* anatase TiO₂:Al (2 Al replacing Ti, 1 O vacancy, 8-formula-unit cell), lowest arrangement found, (001) film at +2% biaxial strain, space group P-1, the ideal anatase cell's axes a ≤ b: GGA-PBEsol (remark: the same calculation in PBEsol on the r2SCAN+rVV10 structure missed its lab check) aa component of the electronic dielectric tensor 5.33, ε∞ (E ∥ b) 5.25, high-frequency dielectric constant along c 5.33
* GdScO₃ with the perovskite structure, (001) film at -1% biaxial strain, space group P21/m, pseudocubic axes a ≤ b: LDA (remark: the same calculation in PBEsol on the r2SCAN+rVV10 structure missed its lab check) aa component of the electronic dielectric tensor 4.97, ε∞ (E ∥ b) 4.69, high-frequency dielectric constant along c 4.96
* rutile TiO2 with 1 Ge for Ti in 8 formula units, (110) film clamped to the lattice of RuO2, space group Cm, the ideal rutile cell's axes a ≤ b: GGA-PBEsol (remark: the same calculation in PBEsol on the r2SCAN+rVV10 structure missed its lab check; for one orientation of the dopants) aa component of the electronic dielectric tensor 6.97, ε∞ (E ∥ b) 6.97, high-frequency dielectric constant along c 7.98
* perovskite SrTiO3 with 1 Sc for Ti and 1 interstitial H in 8 formula units, lowest arrangement found, stress-free, space group P1, pseudocubic axes a ≤ b ≤ c: PBEsol on r2SCAN+rVV10 geometries (remark: this method missed its lab check) aa component of the electronic dielectric tensor 5.73, ε∞ (E ∥ b) 5.61, high-frequency dielectric constant along c 5.65
* anatase TiO2, (001) film clamped to the lattice of LaNiO3, space group I41/amd, the ideal anatase cell's axes a ≤ b: LDA (remark: the same calculation in PBEsol on the r2SCAN+rVV10 structure missed its lab check) aa component of the electronic dielectric tensor 6.91, ε∞ (E ∥ b) 6.91, high-frequency dielectric constant along c 6.32
* rutile TiO2 with 2 Al for Ti and 1 O vacancy in 16 formula units, lowest arrangement found, (001) film at +2% biaxial strain, space group Cm, the ideal rutile cell's axes a ≤ b: GGA-PBEsol (remark: the same calculation in PBEsol on the r2SCAN+rVV10 structure missed its lab check; the rutile cell can't hold a distortion that may lower it) aa component of the electronic dielectric tensor 5.93, ε∞ (E ∥ b) 5.93, high-frequency dielectric constant along c 7.40
* (110)-oriented rock-salt MgO/BeO superlattice, 4 and 2 cation planes in turn, stress-free, space group P21, pseudocubic axes a ≤ b: LDA (remark: the same calculation in PBEsol on the r2SCAN+rVV10 structure missed its lab check) aa component of the electronic dielectric tensor 3.12, ε∞ (E ∥ b) 3.06, high-frequency dielectric constant along c 3.10
* Gd-substituted rutile TiO₂ (12-f.u. supercell, 2 Gd_Ti, 1 oxygen vacancy), lowest arrangement found, stress-free, space group P1, the ideal rutile cell's axes a ≤ b: GGA-PBEsol (remark: the same calculation in PBEsol on the r2SCAN+rVV10 structure missed its lab check; the rutile cell is partly reconstructed; the rutile cell can't hold a distortion that may lower it) aa component of the electronic dielectric tensor 5.81, ε∞ (E ∥ b) 5.80, high-frequency dielectric constant along c 6.49
* MgO:Be (rock salt, 1 Be_Mg in 16 f.u.), (001) film clamped to the lattice of VN, space group Cm, pseudocubic axes a ≤ b: LDA (remark: the same calculation in PBEsol on the r2SCAN+rVV10 structure missed its lab check) aa component of the electronic dielectric tensor 3.08, ε∞ (E ∥ b) 3.08, high-frequency dielectric constant along c 3.16
* perovskite SrTiO₃ with 1 Ti replaced by Ta and 1 O by N in a supercell of 4 formula units, lowest arrangement found, stress-free, space group P4, pseudocubic axes a ≤ b ≤ c: GGA-PBEsol (remark: the same calculation in PBEsol on the r2SCAN+rVV10 structure missed its lab check) aa component of the electronic dielectric tensor 6.16, ε∞ (E ∥ b) 6.16, high-frequency dielectric constant along c 6.73
* Al-substituted rutile TiO₂ (8-f.u. supercell, 2 Al_Ti, 1 oxygen vacancy), lowest arrangement found, (101) film clamped to the lattice of SnO2, space group P1, the ideal rutile cell's axes: GGA-PBEsol (remark: the same calculation in PBEsol on the r2SCAN+rVV10 structure missed its lab check) aa component of the electronic dielectric tensor 4.96, ε∞ (E ∥ b) 5.02, high-frequency dielectric constant along c 6.18
* TiO₂ in its anatase form, (101) film at +3% biaxial strain, space group C2/m, the ideal anatase cell's axes: LDA (remark: the same calculation in PBEsol on the r2SCAN+rVV10 structure missed its lab check) aa component of the electronic dielectric tensor 7.13, ε∞ (E ∥ b) 6.58, high-frequency dielectric constant along c 6.28
* rutile TiO2 with 4 Mg for Ti and 8 Ta for Ti in 12 formula units, lowest arrangement found, stress-free, space group P42/mnm, the ideal rutile cell's axes a ≤ b: GGA-PBEsol (remark: the same calculation in PBEsol on the r2SCAN+rVV10 structure missed its lab check) aa component of the electronic dielectric tensor 4.98, ε∞ (E ∥ b) 4.98, high-frequency dielectric constant along c 5.44
* TiO₂ in its rutile form, (001) film clamped to the lattice of RhO2, space group P42/mnm, the ideal rutile cell's axes a ≤ b: PBEsol on r2SCAN+rVV10 geometries (remark: this method missed its lab check) aa component of the electronic dielectric tensor 7.65, ε∞ (E ∥ b) 7.65, high-frequency dielectric constant along c 8.68
* 4-formula-unit SrTiO₃ perovskite supercell with 1 Ba substituted for Sr, (001) film clamped to the lattice of SrRuO3, space group Pm, pseudocubic axes a ≤ b: LDA (remark: the same calculation in PBEsol on the r2SCAN+rVV10 structure missed its lab check; for one orientation of the dopants; its symmetry isn't settled) aa component of the electronic dielectric tensor 6.39, ε∞ (E ∥ b) 6.39, high-frequency dielectric constant along c 6.19
* perovskite KTaO3, (001) film at -3% biaxial strain, space group P4mm, pseudocubic axes a ≤ b: PBEsol on r2SCAN+rVV10 geometries (remark: this method missed its lab check; functionals give different space groups) aa component of the electronic dielectric tensor 5.14, ε∞ (E ∥ b) 5.14, high-frequency dielectric constant along c 4.56
* 8-formula-unit SrTiO₃ perovskite supercell with 4 Ba substituted for Sr, one quasi-random cell, (001) film at -2% biaxial strain, space group P42mc, pseudocubic axes a ≤ b: GGA-PBEsol (remark: the same calculation in PBEsol on the r2SCAN+rVV10 structure missed its lab check; for one orientation of the dopants) aa component of the electronic dielectric tensor 6.22, ε∞ (E ∥ b) 6.22, high-frequency dielectric constant along c 5.43
* perovskite LaAlO3, (111) film at -2% biaxial strain, space group C2/m, pseudocubic axes a ≤ b ≤ c: r2SCAN+rVV10 (remark: not checked against measurements; its symmetry isn't settled; from finite fields, so perhaps 2-3% low) aa component of the electronic dielectric tensor 4.39, ε∞ (E ∥ b) 4.42, high-frequency dielectric constant along c 4.43
* perovskite SrHfO3 with 1 Mg for Sr in 8 formula units, stress-free, space group Pm, pseudocubic axes a ≤ b ≤ c: GGA-PBEsol (remark: the same calculation in PBEsol on the r2SCAN+rVV10 structure missed its lab check) aa component of the electronic dielectric tensor 4.42, ε∞ (E ∥ b) 4.38, high-frequency dielectric constant along c 4.37
* Ruddlesden-Popper Sr3Ti2O7, (001) film at +1% biaxial strain, space group Fmm2, the ideal Ruddlesden-Popper cell's axes a ≤ b: GGA-PBEsol (remark: the same calculation in PBEsol on the r2SCAN+rVV10 structure missed its lab check; its symmetry isn't settled) aa component of the electronic dielectric tensor 5.48, ε∞ (E ∥ b) 5.48, high-frequency dielectric constant along c 5.28
* anatase TiO2 with 1 Mg for Ti and 1 O vacancy in 8 formula units, lowest arrangement found, stress-free, space group Cm, the ideal anatase cell's axes a ≤ b: LDA (remark: the same calculation in PBEsol on the r2SCAN+rVV10 structure missed its lab check; the anatase cell is probably only metastable) aa component of the electronic dielectric tensor 5.94, ε∞ (E ∥ b) 5.36, high-frequency dielectric constant along c 5.54
* rutile-type TiO₂ with 4 In and 4 Ta substituted on the Ti sublattice per 8-formula-unit cell, lowest arrangement found, stress-free, space group P-421m, the ideal rutile cell's axes a ≤ b: LDA (remark: the same calculation in PBEsol on the r2SCAN+rVV10 structure missed its lab check) aa component of the electronic dielectric tensor 5.13, ε∞ (E ∥ b) 5.13, high-frequency dielectric constant along c 5.50
* 8-formula-unit SrTiO₃ perovskite supercell with 4 Zr substituted for Ti, one quasi-random cell, stress-free, space group Cc, pseudocubic axes a ≤ b ≤ c: LDA (remark: the same calculation in PBEsol on the r2SCAN+rVV10 structure missed its lab check) aa component of the electronic dielectric tensor 5.27, ε∞ (E ∥ b) 5.22, high-frequency dielectric constant along c 5.22
* perovskite-type SrTiO₃/SrHfO₃ superlattice with (111) interfaces, 1 and 3 cation planes in turn, stress-free, space group P21/c, pseudocubic axes a ≤ b ≤ c: PBEsol on r2SCAN+rVV10 geometries (remark: this method missed its lab check) aa component of the electronic dielectric tensor 4.82, ε∞ (E ∥ b) 4.82, high-frequency dielectric constant along c 4.82
* a (001) superlattice of anatase TiO2 and HfO2, 1 and 1 cation planes in turn, stress-free, space group C2, the ideal anatase cell's axes a ≤ b: LDA (remark: the same calculation in PBEsol on the r2SCAN+rVV10 structure missed its lab check) aa component of the electronic dielectric tensor 5.39, ε∞ (E ∥ b) 5.39, high-frequency dielectric constant along c 4.93
* 8-formula-unit SrZrO₃ perovskite supercell with 4 Ba substituted for Sr, one quasi-random cell, stress-free, space group Pmm2, pseudocubic axes a ≤ b ≤ c: PBEsol on r2SCAN+rVV10 geometries (remark: this method missed its lab check) aa component of the electronic dielectric tensor 4.79, ε∞ (E ∥ b) 4.79, high-frequency dielectric constant along c 4.86
* TiO₂ in the rutile structure with Ta on 1 of the Ti sites and N on 1 of the O sites in 8 formula units, lowest arrangement found, stress-free, space group Cm, the ideal rutile cell's axes a ≤ b: LDA (remark: the same calculation in PBEsol on the r2SCAN+rVV10 structure missed its lab check) aa component of the electronic dielectric tensor 7.44, ε∞ (E ∥ b) 7.44, high-frequency dielectric constant along c 8.64
* a (110) superlattice of rutile TiO2 and SnO2, 1 and 3 cation planes in turn, stress-free, space group Pm, the ideal rutile cell's axes a ≤ b: PBEsol on r2SCAN+rVV10 geometries (remark: this method missed its lab check) aa component of the electronic dielectric tensor 4.77, ε∞ (E ∥ b) 4.77, high-frequency dielectric constant along c 5.44
* anatase TiO2 with 1 Sc for Ti and 1 Ta for Ti in 16 formula units, lowest arrangement found, stress-free, space group Pmm2, the ideal anatase cell's axes a ≤ b: PBEsol on r2SCAN+rVV10 geometries (remark: this method missed its lab check) aa component of the electronic dielectric tensor 6.58, ε∞ (E ∥ b) 6.55, high-frequency dielectric constant along c 5.98
* anatase polymorph of TiO₂ with substitution of 2 Ti by Sc and 2 O by Cl in every 8 formula units, lowest arrangement found, stress-free, space group P1, the ideal anatase cell's axes a ≤ b: GGA-PBEsol (remark: the same calculation in PBEsol on the r2SCAN+rVV10 structure missed its lab check) aa component of the electronic dielectric tensor 5.05, ε∞ (E ∥ b) 5.06, high-frequency dielectric constant along c 3.78
* perovskite SrTiO₃ supercell of 4 formula units with 2 Ti replaced by Ta and 1 Sr removed, lowest arrangement found, stress-free, space group C2, pseudocubic axes a ≤ b ≤ c: GGA-PBEsol (remark: the same calculation in PBEsol on the r2SCAN+rVV10 structure missed its lab check) aa component of the electronic dielectric tensor 5.81, ε∞ (E ∥ b) 5.82, high-frequency dielectric constant along c 5.78
* anatase TiO2 with 2 B for Ti and 1 O vacancy in 16 formula units, lowest arrangement found, stress-free, space group P-1, the ideal anatase cell's axes a ≤ b: PBEsol on r2SCAN+rVV10 geometries (remark: this method missed its lab check) aa component of the electronic dielectric tensor 6.01, ε∞ (E ∥ b) 5.69, high-frequency dielectric constant along c 5.54